Calculated properties

TASK predicts that N-vacancy defect near the interface between Al2O3 and GaN(0001) (1.5 Å deep in GaN, interface 1, Ga-face (0001) GaN/Al2O3) (remark: one site in one model; one charge is only metastable; the defect moves or rebonds away from this site; includes a wider rearrangement of the stack; the same calculation in HSE06 missed its lab check) has a defect transition level (+1/0) above E_V of GaN of 3.39 eV.